First-principles data

formula  case  theory  mean internuclear distance r of the bonds taking part in the stretch [angstrom]
OH-terminated α-cristobalite SiO2(101) with 4.9 single Si-OH groups per nm²  band of the Si-O stretch of OH bonded to Si (mixed with the motion of the slab's own bonds; bend of OH bonded to Si; the higher in wavenumber of 2 such; 4 modes per cell) at the reacting site before the step Ga-O-H* + HfCl4 → Ga-O-HfCl3* + HCl (earlier: GaMe3 binds at O-H and loses Me as CH4, then H2O replaces the grafted group's Me with OH, releasing CH4 (twice)), 1.6 nm² cell  rev-vdW-DF2  1.638